Calculated properties

| Formula | Space group | Theory | Result | measured |
|---|---|---|---|---|
| CuPt-ordered GaAlAs2 | R3m | GFN1-xTB (tight binding) | bulk modulus 61 GPa | - |
| Nb3Co3GeSi2 | P-6 | LDA | formation energy -0.65 eV per atom | - |
| Bi2O2S | I4/mmm | PBEsol | volume 17.3 Å³ per atom | - |
| MgHgO2 | P3m1 | LDA | volume 14.1 Å³ per atom | - |
| WMoCo6 | P-6m2 | MACE-MPA-0 (machine-learned potential) | volume 11.6 Å³ per atom | - |
| W5Ge3Si7 | Fmm2 | PET-MAD-S 1.6 (machine-learned potential) | formation energy -0.16 eV per atom | - |
| InAlN2 | Pna2_1 | HSE06 | calculated smallest direct gap 2.792 eV | Al0.5In0.5N (alloy, wurtzite, P63mc): optical gap 2.56 eV (film, sputtered on sapphire, degenerate n-type 10^20-10^21 cm-3, Burstein-Moss shifted) |
| Na2KVF6 | Fm-3m | SevenNet-0 (machine-learned potential) | volume 17.2 Å³ per atom | - |